## antimonselite (antimony selenide), chlorine interstitial
r²SCAN+rVV10 results
remark: the guest may have taken a host atom's site
Bader charge of the Cl atom (defect charge +3): -0.61 e
Bader charge of the Cl atom (defect charge +1): -0.64 e